PET-OMat-S (machine-learned potential) predicts that La<sub>2</sub>Pt<sub>5</sub>Si<sub>2</sub> (space group P4/mmm) has a lowest ω<sub>opt</sub>(Γ) (< 0 if imaginary) of 54.86 cm-1.
DFT-HSE06 gives Sr<sub>2</sub>AuGa (space group Amm2) a lowest ω<sub>opt</sub>(Γ) (< 0 if imaginary) of 64.42 cm-1.
SevenNet-l3i5 (machine-learned potential) predicts that Co<sub>2</sub>Au<sub>2</sub>InSb (space group P-6m2) has a lowest ω<sub>opt</sub>(Γ) (< 0 if imaginary) of -103.5 cm-1.
DFT-PBEsol gives ScCrC2 (space group P4/nmm) a lowest ω<sub>opt</sub>(Γ) (< 0 if imaginary) of 109.6 cm-1.
DFT-PBEsol gives GePtO<sub>4</sub> (space group I4<sub>1</sub>md) a lowest ω<sub>opt</sub>(Γ) (< 0 if imaginary) of -36.79 cm-1.
r²SCAN+D3(BJ) predicts that AuScO<sub>2</sub> (space group R-3m) has a lowest ω<sub>opt</sub>(Γ) (< 0 if imaginary) of 112.5 cm-1, a mean electronic dielectric constant ε<sub>∞</sub> of 6.700 and a static refractive index n(0) averaged over directions of 2.588.
PET-OMat-S (machine-learned potential) gives CoCuAl<sub>5</sub> (space group R3m) a lowest ω<sub>opt</sub>(Γ) (< 0 if imaginary) of 61.78 cm-1.
PET-OMAD-S+D3(BJ) (machine-learned potential) gives coronene (C<sub>24</sub>H<sub>12</sub>) (at 3 gigapascals) a lowest ω<sub>opt</sub>(Γ) (< 0 if imaginary) of 54.22 cm-1.
DFT (LDA) predicts that C<sub>5</sub>H<sub>3</sub>Br<sub>2</sub>N (space group Fmm2) has a lowest ω<sub>opt</sub>(Γ) (< 0 if imaginary) of 37.71 cm-1.
r²SCAN+D3(BJ) gives C<sub>4</sub>H<sub>5</sub>N<sub>3</sub>O<sub>2</sub> (space group P1) a lowest ω<sub>opt</sub>(Γ) (< 0 if imaginary) of 78.20 cm-1.
PET-OMat-S (machine-learned potential) gives La<sub>2</sub>Ni<sub>3</sub>MnGa<sub>4</sub> (space group P-4m2) a lowest ω<sub>opt</sub>(Γ) (< 0 if imaginary) of 49.86 cm-1.
PET-OMat-S+D3(BJ) (machine-learned potential) gives C2H8N4O3 (space group P21/c) (at 1.5 GPa) a lowest ω<sub>opt</sub>(Γ) (< 0 if imaginary) of 60.95 cm-1.
DFT-PBEsol gives ThRhAs (space group F-43m) a lowest ω<sub>opt</sub>(Γ) (< 0 if imaginary) of 117.5 cm-1 and a Δn (n<sub>e</sub> − n<sub>o</sub>) of 0.000.
PET-OMat-S (machine-learned potential) gives Ru4Ni (space group Immm) a lowest ω<sub>opt</sub>(Γ) (< 0 if imaginary) of 115.1 cm-1.
CHGNet 0.3.0 (machine-learned potential) gives Os<sub>2</sub>PO<sub>5</sub> (space group I4<sub>1</sub>/amd) a lowest ω<sub>opt</sub>(Γ) (< 0 if imaginary) of -142.3 cm-1.
PBEsol+D3 gives GeSSe (space group Ima2) a lowest ω<sub>opt</sub>(Γ) (< 0 if imaginary) of 76.55 cm-1.
Experiment gives unstrained GaN (zinc blende, F-43m) an electronic permittivity of 5.35 (single crystal, 300 K). Experiment gives unstrained GaN (zincblende, F-43m) a refractive index of 2.3 (at 1550 nm). DFT-PBEsol gives zinc-blende GaN (space group F-43m) (-1.6% [110] uniaxial strain) a lowest ω<sub>opt</sub>(Γ) (< 0 if imaginary) of 537.9 cm-1, a mean electronic dielectric constant ε<sub>∞</sub> of 5.934 and a static refractive index n(0) averaged over directions of 2.436.
DFT-PBEsol gives InBi (space group P4/nmm) (+3% equibiaxial strain in (100)) a lowest ω<sub>opt</sub>(Γ) (< 0 if imaginary) of 35.63 cm-1.
PET-OMAD-S (machine-learned potential) predicts that AgAlSiTe<sub>4</sub> (space group I-4) has a lowest ω<sub>opt</sub>(Γ) (< 0 if imaginary) of 45.21 cm-1.
DFT-HSE06 gives HfSc<sub>2</sub>Zn<sub>3</sub> (space group P4/mmm) a lowest ω<sub>opt</sub>(Γ) (< 0 if imaginary) of 88.79 cm-1.
PET-OMat-S+D3(BJ) (machine-learned potential) gives ZrMnRhGe (space group F-43m) a lowest ω<sub>opt</sub>(Γ) (< 0 if imaginary) of 188.8 cm-1.
PET-OMAD-S (machine-learned potential) gives Mg<sub>2</sub>Zn<sub>3</sub>S<sub>4</sub>Se (space group Imm2) a lowest ω<sub>opt</sub>(Γ) (< 0 if imaginary) of 45.76 cm-1.
GFN1-xTB (tight binding) gives RhPd8 (space group I4/mmm) a lowest ω<sub>opt</sub>(Γ) (< 0 if imaginary) of 93.74 cm-1.
Experimentally, unstrained BaZrO3 (Pm-3m) has an electronic permittivity of 4. DFT-PBEsol predicts that cubic perovskite BaZrO<sub>3</sub> (-2% equibiaxial strain in (110)) has a lowest ω<sub>opt</sub>(Γ) (< 0 if imaginary) of 68.36 cm-1, a mean electronic dielectric constant ε<sub>∞</sub> of 4.941 and a static refractive index n(0) averaged over directions of 2.223.